First-principles data

Cu [Fm-3m], large 1-ML-high island on the (111)-oriented surface, reconstruction neglected, 2D equilibrium crystal shape at 0 K based on densely packed A (square microfacet) and B (triangular microfacet) ledges and open ledges along [11-2] / r2SCAN+rVV10 on rescaled PBEsol geometries (remark: this method missed its lab check) / relative contribution of open step edges parallel to [11-2] to the island's boundary length 5 %